Simulation summary

At the hybrid DFT (HSE06) level, the (11$\bar{2}$0) HfPd$_{4}$Al$_{3}$ surface in R$\bar{3}$m (thickness t = 8.8 Å) shows a calculated band gap of 0.00 eV.

At the r²SCAN+SOC level, the (100) ordered In$_{0.4}$Al$_{0.6}$P$_{0.4}$As$_{0.6}$ surface in C2 (thickness t = 9.1 Å) shows an EA of 3.49 eV.

According to hybrid DFT (HSE06), the (11$\bar{2}$0) LaIrZn surface in P$\bar{6}$m2 (thickness t = 6.5 Å) has a D(E) averaged from about 0.2 eV below to about 0.2 eV above E$_{F}$ of 0.355 states/eV per atom.

According to hybrid DFT (HSE06), Zr$_{3}$SnO$_{8}$ in I$\bar{4}$2m has a calculated band gap of 5.61 eV.

At the hybrid DFT (HSE06) level, Ta$_{2}$PtCoCu$_{2}$Al$_{2}$ in P$\bar{4}$m2 shows a calculated band gap of 0.00 eV.

At the DFT (r2SCAN) level, the (010) MgY$_{3}$Pd$_{2}$CuAl$_{2}$ surface in Amm2 (thickness t = 12.3 Å) shows a mean nearest-neighbor separation of 2.740 angstrom, a film thickness measured between the outermost atomic centers of 11.03 angstrom and a separation of the closest pair of atoms of 2.552 angstrom.

At the r²SCAN+D3(BJ)-ATM+SOC level, a 2D sheet of ordered MoS$_{1.25}$Se$_{0.5}$Te$_{0.25}$ in Pm (3-layer slab) shows a cleavage energy of 0.35 J/m².

According to DFT (PBEsol), La$_{4}$B$_{2}$O$_{5}$ in C2/m has a volume per atom of 14.1 Å³/atom.

At the DFT (r2SCAN) level, CoAsS in P213 shows a calculated largest gap near E$_{F}$ of 1.087 eV and a calculated gap between the highest occupied and lowest unoccupied levels of 1.087 eV. When CoAsS (cobaltite, Pca21) is measured, the band gap is 0.5 eV.

According to DFT (r2SCAN), the (110) surface of Fe2CoPd3 in P4/mmm (3.7 Å film) has a work function Φ of 4.65 eV.

According to MACE-MPA-0 (machine-learned potential), Co$_\text{Hf}$ (10-fold site) in Hf$_{3}$Te$_{2}$ in I4/mmm (1/15 substitution) (remark: doubtful: it includes the strain energy of another functional's geometry) has an energy of substitution of 1.32 eV.

According to DFT (r2SCAN), BeGeSb$_{2}$ in I$\bar{4}$2d (remark: doubtful: the gap is so narrow that the bands may be inverted) has a m$_{e}$* of 0.27 mₑ.

According to DFT (r2SCAN), Te$_\text{Co}$ in PtCoO$_{2}$ in R$\bar{3}$m (1/7 substitution) has a D(E) averaged from about 0.4 eV below to about 0.4 eV above E$_{F}$ of 0.417 states/eV per atom.

At the DFT (PBEsol) level, the (0001) Au$_{8}$AgZn$_{6}$ surface in R$\bar{3}$ (thickness t = 10.6 Å) shows a work function Φ of 4.74 eV.

At the DFT (r2SCAN) level, neutral V$_\text{Ta}$ in La$_{2}$Ta$_{2}$O$_{5}$Se$_{2}$ in I4/mmm (33 atoms per supercell) shows an avg. 1NN radial relaxation around the defect (+ outward, − inward) of 0.220 angstrom and a greatest distance moved by any host atom of 0.317 angstrom.

At the hybrid DFT (HSE06) level, Cs$_{2}$AgAuCl$_{6}$ in I4/mmm shows a formation energy of -1.16 eV/atom.